DFT results

CsGeBiBr6 (space group P312), (11-20) surface, 14.5 Å film / GGA-PBEsol / E_vac − E_VBM: 6.43 eV
Na4TlI5 (space group No. 71), (010) surface plane, film 13.2 angstroms in thickness / GGA-PBEsol / E_vac − E_VBM: 5.50 eV
Na4GaI5 (space group No. 12), (100) surface plane, film 6.6 angstroms in thickness / HSE / E_vac − E_VBM: 5.53 eV
OsBiSe (space group No. 14), (010) surface plane, film 16.0 angstroms in thickness / HSE / E_vac − E_VBM: 4.67 eV
ordered Ba0.5Ca0.5S (space group No. 194), (11-20) surface plane, film 4.2 angstroms in thickness / r²SCAN / E_vac − E_VBM: 4.19 eV
germanium monoxide (space group No. 44), isolated sheet, 4-layer slab / HSE / E_vac − E_VBM: 6.17 eV
InAlBP3 (space group No. 44), (010) surface plane, film 9.2 angstroms in thickness / TASK / E_vac − E_VBM: 4.83 eV
CaTiO3 (space group R-3), (10-11) surface, 4.4 Å film / r2SCAN+rVV10 / E_vac − E_VBM: 5.17 eV